Simulation summary

PBE run on ordered Cd0.25Hg0.75Te [P-43m], As incorporated on the Te sublattice (As_Te), 12.5% As substitution finished: unit-cell parameter a = 6.579 Å, average distance from the dopant site to its 4 nearest neighbors = 2.629 Å, relative change in volume per atom = -3.107 %
WC run on ScBi2SbTe6 [Cm], 2D form, 2L finished: electron effective mass = 0.19 mₑ
r²SCAN run on (10-10) ordered Cs0.5Rb0.5Cl surface [P-3m1], 16.0 Å thin film (remark: doubtful: it includes the strain energy of another functional's geometry) finished: specific surface energy = 0.19 J/m²
r²SCAN run on MgCdZn2O4 [Amm2] finished: computed VBM–CBM gap = 1.15 eV
MACE-MPA-0+D3(BJ) (machine-learned potential) run on (001) perovskite lanthanum lutetium oxide surface, 11.6 Å thin film finished: specific surface energy = 1.54 J/m²
r²SCAN run on L12 ScAl3 [Pm-3m], (111) surface, 14.1 Å film finished: WF = 4.39 eV
rigid-ion Morse (force field) run on (11-20) α-lithium aluminium oxide surface, 4.2 Å thin film finished: specific surface energy = 2.70 J/m²
PBE run on LaGeSn [I-4m2], (100) surface, 4.3 Å film finished: density of states N(E) averaged over approximately E_F ± 0.2 eV = 0.650 states/eV per atom
PBE+D4 run on (010) FeB-type lanthanum monosilicide surface, 7.9 Å thin film finished: WF = 2.88 eV
HSE06@PBE run on (11-20) ordered Mg0.5Cd0.5S surface [P3m1], 12.2 Å thin film finished: computed VBM–CBM gap = 3.25 eV
LDA run on ordered PtS0.5Se1.5 [Cm] finished: volume per atom = 19.1 Å^3/atom
PBEsol run on In2GaN3 [P3m1] finished: unit-cell parameter a = 3.416 Å, lattice parameter c = 16.75 Å
SevenNet-l3i5 (machine-learned potential) run on ThAsTe [P4/nmm] finished: volume per atom = 27.6 Å^3/atom
PBE+D3(BJ) run on BiSb3Se3Te3 [Cm], As incorporated on the Se sublattice (As_Se) (next to 6 Sb), 1 in every 9 substituted finished: unit-cell parameter a = 7.219 Å, lattice constant b = 4.161 Å, lattice parameter c = 19.38 Å, average distance from the dopant site to its 6 nearest neighbors = 2.917 Å, relative change in volume per atom = -1.160 %
LDA run on BiSbTe2 [P3m1], neutral Sb antisite on the Te site (Sb_Te) (site 5 of 6), relative to the pure elements, supercell of 36 atoms (remark: doubtful) finished: formation enthalpy = 0.80 eV
PBEsol run on LiAg3C2O6 [P1] finished: directionally averaged hole effective mass (harmonic mean) = 1.155 mₑ
LDA run on graphite (C) [P63/mmc], sheet, 3 layers finished: cleavage energy E_cl = 0.13 J/m²
PBE run on rock-salt MnO [Fm-3m], (110) surface, 9.4 Å film (remark: not the ground state) finished: density of states N(E) averaged over approximately E_F ± 0.2 eV = 0.573 states/eV per atom, spin polarization near the Fermi level = 19.39 %, maximum atom-resolved spin moment = 4.357 μB
PBEsol run on Sr2CrO4Cl [Pbcm] finished: computed widest band gap in the vicinity of the Fermi level = 2.432 eV, computed ε(lowest unoccupied) − ε(highest occupied) = 0.000 eV
HSE06@PBE run on In5GaSe6 [Cm] finished: computed VBM–CBM gap = 0.92 eV
PET-OMat-S (machine-learned potential) run on (100) WMo5 surface [P2/m], 5.4 Å thin film finished: specific surface energy = 2.93 J/m²
PBEsol run on (0001) alpha-quartz germanium(IV) oxide surface, 7.6 Å thin film finished: specific surface energy = 0.86 J/m²
MACE-MPA-0 (machine-learned potential) run on (100) Ti2V2CN surface [C2/m], 10.2 Å thin film finished: specific surface energy = 2.46 J/m²
LDA run on MgSn3O4, 2D form (remark: doubtful) finished: conduction band minimum below the vacuum level = 3.11 eV
MACE-MPA-0 (machine-learned potential) run on Mg3ZnSi4N8 [P1] finished: volume per atom = 10.8 Å^3/atom
WC run on CaS (calcium monosulfide) [F-43m], As incorporated on the S sublattice (As_S), 1 in every 16 substituted (remark: doubtful: it includes the strain energy of another functional's geometry) finished: substitution energy = 3.66 eV
PET-MAD-S 1.6 (machine-learned potential) run on Hf4CN3 [Pm-3m], S incorporated on the C sublattice (S_C), 1 in every 4 substituted finished: substitution energy = 0.76 eV
MS2 run on B4N3P [Cm] finished: computed VBM–CBM gap = 1.62 eV
vdW-DF-C09 run on rutile-type iridium(IV) oxide finished: density of states N(E) averaged over approximately E_F ± 0.4 eV = 0.466 states/eV per atom
PBE run on ordered Ge0.1Si0.9 [Cm] finished: unit-cell parameter a = 12.90 Å, lattice constant b = 3.892 Å, lattice parameter c = 9.528 Å
r²SCAN run on (010) marcasite sodium hyperoxide surface, 5.6 Å thin film finished: WF = 5.12 eV
PBEsol run on Zr3Ga2 [P4/mbm], Cd incorporated on the Ga sublattice (Cd_Ga), 1 in every 12 substituted finished: unit-cell parameter a = 7.328 Å, lattice parameter c = 3.647 Å, average distance from the dopant site to its 9 nearest neighbors = 2.904 Å, relative change in volume per atom = 1.063 %